With AM05, we obtain for SrLaPt<sub>2</sub>As<sub>2</sub> in P-3m1 a density of states N(E) averaged over approximately E<sub>F</sub> ± 0.2 eV of 0.333 states/eV per atom.
Calculations on a (110)-oriented surface of Mn<sub>2</sub>GaGe in I4mm (5.7 Å slab) with DFT-PBEsol (remark: doubtful) yield a density of states N(E) averaged over approximately E<sub>F</sub> ± 0.2 eV of 0.723 states/eV per atom, a DOS spin polarization near E<sub>F</sub> of 8.94 % and a largest local spin magnetic moment μ<sub>spin</sub> of 1.712 Bohr magnetons.
Calculations on a (001)-oriented surface of Ni<sub>2</sub>AuCu<sub>8</sub> in C2/m (16.5 Å slab) with DFT-r2SCAN yield a density of states N(E) averaged over approximately E<sub>F</sub> ± 0.2 eV of 0.447 states/eV per atom.
With DFT-PBEsol, we obtain for the (111) surface of Ni6BSn2 in Fm-3m (17.4 Å film) a density of states N(E) averaged over approximately E<sub>F</sub> ± 0.2 eV of 0.675 states/eV per atom.
With DFT-PBEsol, we obtain for a (101)-oriented surface of Hf<sub>4</sub>NiSi in P4/mcc (4.0 Å slab) a density of states N(E) averaged over approximately E<sub>F</sub> ± 0.2 eV of 0.950 states/eV per atom.
Calculations on a (10-10)-oriented surface of BaCu<sub>2</sub>Al in R-3m (3.7 Å slab) with DFT (LDA) yield a density of states N(E) averaged over approximately E<sub>F</sub> ± 0.2 eV of 0.608 states/eV per atom.
Calculations on a (001)-oriented surface of BaCa<sub>2</sub>Sn in Cmcm (18.0 Å slab) with DFT-PBEsol yield a density of states N(E) averaged over approximately E<sub>F</sub> ± 0.2 eV of 0.947 states/eV per atom.
Calculations on SrHg<sub>2</sub>In<sub>2</sub> in I4/mmm with SCAN+rVV10 yield a density of states N(E) averaged over approximately E<sub>F</sub> ± 0.2 eV of 0.349 states/eV per atom.
Calculations on a (010)-oriented surface of Pt<sub>4</sub>Pd<sub>3</sub> in Immm (7.8 Å slab) with r2SCAN+SOC yield a density of states N(E) averaged over approximately E<sub>F</sub> ± 0.2 eV of 1.591 states/eV per atom.
With r2SCAN+rVV10, we obtain for CaMgSc<sub>2</sub>Zn<sub>4</sub> in R-3m a density of states N(E) averaged over approximately E<sub>F</sub> ± 0.2 eV of 0.499 states/eV per atom.
Calculations on a (111)-oriented surface of L12 titanium trialuminide in Pm-3m (6.8 Å slab) with DFT-r2SCAN yield a density of states N(E) averaged over approximately E<sub>F</sub> ± 0.2 eV of 0.515 states/eV per atom.
With DFT-HSE06, we obtain for a (100)-oriented surface of Pd<sub>3</sub>Ni in I4/mmm (5.7 Å slab) (remark: doubtful: the cells may be in different spin or electronic states, so their differences needn't come from the stated change) a density of states N(E) averaged over approximately E<sub>F</sub> ± 0.2 eV of 0.341 states/eV per atom, a DOS spin polarization near E<sub>F</sub> of -39.80 % and a largest local spin magnetic moment μ<sub>spin</sub> of 1.547 Bohr magnetons.